When a Ga atom (bonded to 4 O; 3.64 Å from the defect) at interstitial H (charge -1; as H on metal; nearest metals Zn at 1.6 Å, Zn at 2.0 Å, Zn at 2.7 Å, Zn at 2.9 Å and Zn at 3.0 Å) in amorphous Ga-Zn oxide (Ga:Zn = 1:2) is calculated with HSE06 on r2SCAN geometries (remark: such values missed their lab check; a learned potential made the glass; usually not the lowest form at this charge; includes a lasting rearrangement of the glass), the quadrupole coupling C_Q of ⁷¹Ga is 13.7 MHz.